Rh(111) on Si-ended La2SiO5(010) (X1 oxyorthosilicate structure) by r²SCAN+rVV10 -> interfacial distance 1.97 Å
YIn/GaN(10-10) by r2SCAN -> interfacial energy -0.29 J/m2